Calculated properties

Compound, Space group, System, Method, Result
SrGaBO3F2, "P-62c, no. 190", temperature: 300, Boltzmann equation in the hybrid HSE06, "mean width of the phonons, as a share of their frequency, at 300 K by the Boltzmann equation in HSE06 15.13 %"
VPbO3, "P4mm, no. 99", temperature: 300, Boltzmann equation in the hybrid HSE06, "mean width of the phonons, as a share of their frequency, at 300 K by the Boltzmann equation in HSE06 1.91 %; share of the lattice thermal conductivity that is tunnelling between modes at 300 K by the Boltzmann equation in HSE06 1.57 %"
GaSrP, "Cmcm, no. 63", "temperature: 300, grain: 20", Boltzmann equation in the hybrid HSE06, "mean width of the phonons, as a share of their frequency, at 300 K by the Boltzmann equation in HSE06 1.56 %; share of the lattice thermal conductivity that is tunnelling between modes at 300 K by the Boltzmann equation in HSE06 1.77 %"
SnLa2Te, "I41/amd, no. 141", "temperature: 300, grain: 20", Boltzmann equation in the hybrid HSE06, "mean width of the phonons, as a share of their frequency, at 300 K by the Boltzmann equation in HSE06 0.44 %; share of the lattice thermal conductivity that is tunnelling between modes at 300 K by the Boltzmann equation in HSE06 2.23 %"
Mn4BiLaO12, "P-31m, no. 162", temperature: 300, Boltzmann equation in the hybrid HSE06, "mean width of the phonons, as a share of their frequency, at 300 K by the Boltzmann equation in HSE06 0.87 %; share of the lattice thermal conductivity that is tunnelling between modes at 300 K by the Boltzmann equation in HSE06 3.83 %"
V2AlO6, "P21, no. 4", temperature: 300, Boltzmann equation in the hybrid HSE06, "mean width of the phonons, as a share of their frequency, at 300 K by the Boltzmann equation in HSE06 2.05 %; share of the lattice thermal conductivity that is tunnelling between modes at 300 K by the Boltzmann equation in HSE06 9.89 %"
nickel orthogermanate (Ni2GeO4), "Fd-3m, no. 227", temperature: 300, Boltzmann equation in the hybrid HSE06, "mean width of the phonons, as a share of their frequency, at 300 K by the Boltzmann equation in HSE06 1.07 %; share of the lattice thermal conductivity that is tunnelling between modes at 300 K by the Boltzmann equation in HSE06 1.78 %"
ZnHg2Se3, "Imm2, no. 44", temperature: 300, Boltzmann equation in the hybrid HSE06, "mean width of the phonons, as a share of their frequency, at 300 K by the Boltzmann equation in HSE06 4.61 %; share of the lattice thermal conductivity that is tunnelling between modes at 300 K by the Boltzmann equation in HSE06 6.21 %"
TiNa2GeO5, "P4/nmm, no. 129", temperature: 300, Boltzmann equation in the hybrid HSE06, "mean width of the phonons, as a share of their frequency, at 300 K by the Boltzmann equation in HSE06 12.24 %"
MgTi4O9, C2/m, temperature: 300, Boltzmann equation in the hybrid HSE06, "mean width of the phonons, as a share of their frequency, at 300 K by the Boltzmann equation in HSE06 11.16 %"
V3ScO9, "C2/c, no. 15", -, Boltzmann equation in the hybrid HSE06, "mean width of the phonons, as a share of their frequency, at 300 K by the Boltzmann equation in HSE06 15.39 %"
Hg3SeS2, "Cc, no. 9", temperature: 300, Boltzmann equation in the hybrid HSE06, "mean width of the phonons, as a share of their frequency, at 300 K by the Boltzmann equation in HSE06 6.89 %"
IrBa2O5, "Pnma, no. 62", temperature: 300, Boltzmann equation in the hybrid HSE06, "mean width of the phonons, as a share of their frequency, at 300 K by the Boltzmann equation in HSE06 4.32 %; share of the lattice thermal conductivity that is tunnelling between modes at 300 K by the Boltzmann equation in HSE06 27.83 %"
SrCa2Y6O12, P-6, temperature: 300, Boltzmann equation in the hybrid HSE06, "mean width of the phonons, as a share of their frequency, at 300 K by the Boltzmann equation in HSE06 9.38 %"
tetragonal cupric chromite, "I41/amd, no. 141", temperature: 300, Boltzmann equation in the hybrid HSE06, "mean width of the phonons, as a share of their frequency, at 300 K by the Boltzmann equation in HSE06 2.20 %"
MnBa2O3, "C2/c, no. 15", temperature: 300, Boltzmann equation in the hybrid HSE06, "mean width of the phonons, as a share of their frequency, at 300 K by the Boltzmann equation in HSE06 4.50 %; share of the lattice thermal conductivity that is tunnelling between modes at 300 K by the Boltzmann equation in HSE06 23.00 %"
spinel manganous ferrite, -, temperature: 300, Boltzmann equation in the hybrid HSE06, "mean width of the phonons, as a share of their frequency, at 300 K by the Boltzmann equation in HSE06 2.50 %; share of the lattice thermal conductivity that is tunnelling between modes at 300 K by the Boltzmann equation in HSE06 4.00 %"
BiMoO4, P-1, temperature: 300, Boltzmann equation in the hybrid HSE06, "mean width of the phonons, as a share of their frequency, at 300 K by the Boltzmann equation in HSE06 4.00 %; share of the lattice thermal conductivity that is tunnelling between modes at 300 K by the Boltzmann equation in HSE06 19.96 %"
AlZnGd3S7, "P63, no. 173", temperature: 300, Boltzmann equation in the hybrid HSE06, "mean width of the phonons, as a share of their frequency, at 300 K by the Boltzmann equation in HSE06 3.90 %; share of the lattice thermal conductivity that is tunnelling between modes at 300 K by the Boltzmann equation in HSE06 31.07 %"
CuRb3O2, "P21/c, no. 14", -, Boltzmann equation in the hybrid HSE06, "mean width of the phonons, as a share of their frequency, at 300 K by the Boltzmann equation in HSE06 8.60 %"
MnNiCuO4, "P4322, no. 95", "temperature: 300, grain: 20", Boltzmann equation in the hybrid HSE06, "mean width of the phonons, as a share of their frequency, at 300 K by the Boltzmann equation in HSE06 2.20 %; share of the lattice thermal conductivity that is tunnelling between modes at 300 K by the Boltzmann equation in HSE06 18.57 %"
Ag2SrGeS4, "I222, no. 23", temperature: 300, Boltzmann equation in the hybrid HSE06, "mean width of the phonons, as a share of their frequency, at 300 K by the Boltzmann equation in HSE06 13.31 %"
VOCl, Pmmn, temperature: 300, Boltzmann equation in the hybrid HSE06+D3, "mean width of the phonons, as a share of their frequency, at 300 K by the Boltzmann equation in HSE06 1.16 %; share of the lattice thermal conductivity that is tunnelling between modes at 300 K by the Boltzmann equation in HSE06 0.83 %"
V2Mg2CuO8, "P21/c, no. 14", temperature: 300, Boltzmann equation in the hybrid HSE06, "mean width of the phonons, as a share of their frequency, at 300 K by the Boltzmann equation in HSE06 1.87 %; share of the lattice thermal conductivity that is tunnelling between modes at 300 K by the Boltzmann equation in HSE06 9.69 %"
VHfO4, "C2/m, no. 12", temperature: 300, Boltzmann equation in the hybrid HSE06, "mean width of the phonons, as a share of their frequency, at 300 K by the Boltzmann equation in HSE06 2.12 %; share of the lattice thermal conductivity that is tunnelling between modes at 300 K by the Boltzmann equation in HSE06 4.14 %"
FeCuO3, "R-3, no. 148", temperature: 300, Boltzmann equation in the hybrid HSE06, "mean width of the phonons, as a share of their frequency, at 300 K by the Boltzmann equation in HSE06 1.42 %; share of the lattice thermal conductivity that is tunnelling between modes at 300 K by the Boltzmann equation in HSE06 2.43 %"
Sr3(BO3)2, R-3c, temperature: 300, Boltzmann equation in the hybrid HSE06, "mean width of the phonons, as a share of their frequency, at 300 K by the Boltzmann equation in HSE06 8.57 %"
WNiSrBaO6, "F-43m, no. 216", temperature: 300, Boltzmann equation in the hybrid HSE06, "mean width of the phonons, as a share of their frequency, at 300 K by the Boltzmann equation in HSE06 3.83 %; share of the lattice thermal conductivity that is tunnelling between modes at 300 K by the Boltzmann equation in HSE06 17.94 %"
LiNbO3-type manganese metatitanate, -, temperature: 300, Boltzmann equation in the hybrid HSE06, "mean width of the phonons, as a share of their frequency, at 300 K by the Boltzmann equation in HSE06 2.60 %; share of the lattice thermal conductivity that is tunnelling between modes at 300 K by the Boltzmann equation in HSE06 9.00 %"
VScO3, "Ibca, no. 73", "temperature: 300, grain: 50", Boltzmann equation in the hybrid HSE06, "mean width of the phonons, as a share of their frequency, at 300 K by the Boltzmann equation in HSE06 1.17 %; share of the lattice thermal conductivity that is tunnelling between modes at 300 K by the Boltzmann equation in HSE06 6.37 %"
MgCr2S4, C2/m, "temperature: 300, grain: 50", Boltzmann equation in the hybrid HSE06, "mean width of the phonons, as a share of their frequency, at 300 K by the Boltzmann equation in HSE06 0.93 %; share of the lattice thermal conductivity that is tunnelling between modes at 300 K by the Boltzmann equation in HSE06 1.74 %"
VNaCs2O4, "P21/m, no. 11", temperature: 300, Boltzmann equation in the hybrid HSE06, "mean width of the phonons, as a share of their frequency, at 300 K by the Boltzmann equation in HSE06 8.13 %"